| Formula | Symmetry | Theory | Remark | Result |
|---|---|---|---|---|
| Fe3Ge | Fm-3m | r²SCAN | doubtful | volumetric mass density 8.373 g/cm³; avg. NN distance rNN 2.492 Å; mean bond length between the Fe site and its 12 nearest neighbours 2.620 Å |
| AgB | I4/mmm, tetragonal | r²SCAN | - | volumetric mass density 6.899 g/cm³; avg. NN distance rNN 1.933 Å; cell parameter a 4.221 Å; cell parameter along the c axis 6.414 Å; mean bond length between the Ag site and its 4 nearest neighbours 2.256 Å |